Simulation summary

wurtzite aluminium nitride, Ti_Al–Hf_Al, charge 0, spin 1, about C1 symmetry, nucleus: Al with 4 N at 1.87 to 1.90 Å, 5.32 Å from the atom with the most spin | r²SCAN on HSE06 geometries (remark: the isotropic part lacks core polarization) | ²⁷Al isotropic hyperfine coupling constant 10.9 MHz | ²⁷Al dipolar hyperfine coupling b (A∥ = a_iso + 2b) 0.67 MHz